Computed values

When a free-standing 2D crystal of SnSSe (P6₃mc, No. 186) (1 layer) is calculated with LAK (remark: doubtful), the EA is 5.2 eV. We ran DFT-HSE06 on the (001) surface of NiAl12 (Im-3) (11.2 Å film) (remark: doubtful) and found that its density of electronic states g(E) within roughly 0.2 eV on either side of the Fermi level is 0.335 states/eV per atom.